* gas-phase dissociative electron attachment e⁻ + InMe(OH) → InMe⁻ + OH: r²SCAN-D4//ωB97X-D3(BJ) (remark: not checked against measurements) thermochemical onset at 0 K 2.29 eV
* (21-30) 180° domain wall in wurtzite ZnO, kinked IDB*, kink spacing 2½ cells, migrating by kink motion, +5% biaxial strain perpendicular to the polar axis: LDA on r²SCAN+rVV10 geometries (remark: not checked against measurements) areal energy density of the domain wall 138 mJ/m², ΔE‡ for a one-step displacement of the whole domain wall, per wall area 36.3 mJ/m²
* clean, flat bcc Mo(211) surface, p(1×1) cell: PBEsol + Boltzmann transport (remark: the same calculation in r2SCAN missed its lab check) degree of diffuse electron scattering, 1 - p (0 when purely specular) 0.413, direction-averaged (ρ − ρ_bulk)·d per surface of a thick film 4.61 μΩ cm nm, surface-scattering contribution to the resistivity–thickness product per surface, thick-film limit, current along [1-1-1] 3.65 μΩ cm nm, surface-scattering contribution to the resistivity–thickness product per surface, thick-film limit, current along [01-1] 5.57 μΩ cm nm, unrelaxed 1 − p, with p the Fuchs specularity parameter (0 for specular reflection) 0.446, resistivity increase due to surface scattering times film thickness, per surface, for thick films with specularity set to zero 11.14 μΩ cm nm
* carbon (C) in Fd-3m, substitutional Al (AlC), charge -1, atom: C with 3 C at 1.50 Å and 1 Al at 1.77 Å, 1.8 Å from the defect: HSE06 ΔSCF on r²SCAN geometries (remark: such values missed their lab check) C 1s core-level shift relative to the perfect crystal -3.16 eV
* TiO2/SnO2 superlattice (rutile phase, (100) stacking), 1 and 3 cation planes in turn, stress-free, space group P2, the ideal rutile cell's axes, single domain at 0 K and fixed strain: DFT-PBEsol (remark: the same calculation in r2SCAN+rVV10 missed its lab check; undoped rutile TiO2 comes out much too soft) out-of-plane dielectric constant between fields of ±1 MV/cm 16.2, P(1 MV/cm) − P(0) normal to the layers 1.34 μC cm⁻², volumetric energy density on charging to 1 MV cm⁻¹ perpendicular to the layer planes 0.67 J/cm³
* methylated amorphous SiO2 as a model for SiOCH, with 2.8 Si–CH3 nm⁻² and 1.4 OH nm⁻², bis(cyclopentadienyl)cobalt adsorbed on a full inhibitor layer of (dimethylamino)trimethylsilane (bound by SiMe3(NMe2) + H* → SiC3H9* + C2H7N; 0.7 per nm²), in-plane cell area 1.45 nm², pressure of the gas 10 Pa: transition-state theory on optB88-vdW//r²SCAN+rVV10 (remark: not checked against measurements; one patch of a glass that a learned potential made; the slab may have a lower form; with estimated vibrations) base-10 logarithm of the equilibrium fractional coverage of the intact adsorbate at 250 °C, without reactions -5.5
* Al3Ti(110)-Al surface carrying an atomic N adlayer, 1.4 nm² surface supercell: r²SCAN+rVV10//rev-vdW-DF2 (remark: not checked against measurements; the surface itself rearranges; lies above a mixture of thinner and denser layers in rev-vdW-DF2) integral formation energy per adsorbate at 6.4 nm⁻², referred to gaseous N2 -1.45 eV, integral formation energy per adsorbate at 8.6 nm⁻², referred to gaseous N2 -1.54 eV
* YPd2Ga in Pnma, crystal structure from r²SCAN, lattice constants ordered c < b < a: r²SCAN + Boltzmann transport with a constant mean free path (remark: this method missed its lab check) apparent carrier concentration from the magnitude of the mean Hall coefficient at 295 K 2.13 ×10²² cm⁻³, Hall mobility at 295 K normalized to a 1 nm mean free path 1.76 cm2/V·s